Simulation summary

Crystal, Symmetry, Case, Functional, Result, measured
Ta3In2, "R-3m, rhombohedral", external pressure of 2 GPa, r2SCAN meta-GGA, volume 19.0 Å³ per atom, -
zinc-blende CdS, F-43m, +3% uniaxial strain along [110], GGA-PBEsol, electron effective mass 0.11 electron masses, "unstrained CdS (wurtzite, zincblende): electron mass 0.21 m_e (300 K)"